DFT results

At the HSE06 level, NdNaCs2F6 (Fm-3m) (remark: 4f levels left out) shows a calculated E_g (direct) of 9.00 eV. At the HSE06 level, Bi2Te3 (Fmm2) shows a calculated E_g (direct) of 0.79 eV, a calculated band gap in the presence of spin-orbit coupling of 0.17 eV and a calculated smallest same-k valence-to-conduction gap with SOC of 0.19 eV. As measured, Bi2Te3 (R-3m) has a smallest direct gap of 0.18 eV and a band gap of 0.15 eV (0 K). According to r2SCAN+rVV10, KAlSiS4 (I-4) has a calculated E_g (direct) of 4.38 eV. According to HSE06, WAlCa2O6 (P21/c) has a calculated E_g (direct) of 1.48 eV. At the HSE06 level, TlH2F8As (C2/m) shows a calculated E_g (direct) of 6.78 eV, a calculated band gap in the presence of spin-orbit coupling of 6.24 eV and a calculated smallest same-k valence-to-conduction gap with SOC of 6.72 eV. At the r2SCAN+rVV10 level, DyAg(C2O4)(SO4)·H2O (C2/m) (remark: 4f levels left out) shows a calculated E_g (direct) of 3.24 eV. At the HSE06 level, ZnUO4 (Cmmm) shows a calculated E_g (direct) of 3.77 eV, a calculated band gap in the presence of spin-orbit coupling of 3.35 eV and a calculated smallest same-k valence-to-conduction gap with SOC of 3.45 eV. At the r2SCAN+rVV10 level, C3H4N4O2 (P21/c) shows a calculated E_g (direct) of 4.89 eV.